First-principles data

Hf0.5Zr0.5O2 (polar orthorhombic, Pca2_1) co-doped with Ga on 3.12% and Sc on 3.12% of cation sites, with charge-compensating vacancies on 1.56% of the O sublattice, zero pressure, one Hf15Zr15GaScO63 SQS | r2SCAN+rVV10 | average anion off-centring along the polar direction, relative to the fluorite sites 0.265 Å